Simulation summary

We ran r2SCAN+rVV10 on BaSrCa2Sn2 (P4mm) and found that its density-of-states mass of the electrons is 0.35 mₑ, its electron mass in the lightest direction is 0.23 mₑ, its electron mass in the heaviest direction is 0.48 mₑ, its electrons' distance to the next band at their edge is 0.58 eV, its density-of-states mass of the holes is 1.75 mₑ and its hole mass in the lightest direction is 0.62 mₑ. We ran r2SCAN+rVV10 on ZrSeS2 (Pm) and found that its density-of-states mass of the electrons is 1.36 mₑ, its electron mass in the lightest direction is 0.11 mₑ, its electron mass in the heaviest direction is 23.01 mₑ, its electrons' distance to the next band at their edge is 0.75 eV, its density-of-states mass of the holes is 4.32 mₑ and its hole mass in the lightest direction is 0.65 mₑ.